Calculated properties

Q: What does LAK on r2SCAN geometries give for an O atom (bonded to 1 In and 3 Zn; 2.73 Å from the defect) at an O vacancy holding one H (charge +1; as H on metal; the missing O was bonded to 1 In, 1 Ga and 1 Zn; nearest metals Zn at 1.9 Å, In at 2.1 Å, Ga at 2.7 Å, Zn at 3.4 Å and Zn at 3.4 Å) in amorphous InGaZnO4 of low density (5.53 g/cm³) (remark: such values missed their lab check; a learned potential made the glass; includes a lasting rearrangement of the glass)?
A: The ¹⁷O C_Q is -1.66 MHz.